Calculated properties

DFT (PBEsol) predicts that NbNi2Al8 (space group Immm) (+4.5% biaxial strain in the (100) plane, other dimensions held) has an energy relative to the unstrained cell of 44.73 meV/atom and a mean in-plane stress, positive in tension of 9.804 GPa. PET-OMat-S (machine-learned potential) gives MnPt2Co3 (space group C2/m, monoclinic) (+1.5% strain along the [010] axis, no transverse cell relaxation) an energy relative to the unstrained cell of 1.754 meV/atom and a uniaxial stress, positive in tension of 3.283 GPa.